crystal	symmetry	functional	remark	hole conductivity effective mass (directional harmonic mean) [mₑ]
ordered Ba₀.₅Sr₀.₂₅Ca₀.₂₅S	Cmmm, No. 65	DFT-PBEsol	doubtful	0.514
ZnSiSbAs	I2₁2₁2₁, No. 24	MGGAC	-	0.237